Calculated properties

We ran DFT-PBEsol on a substitutional cadmium impurity at the indium site (next to 1 As and 3 P) in In2GaP2As (space group Cm, No. 8) (substituted fraction x = 1/12) and found that its substitution energy E_sub is 0.8 eV.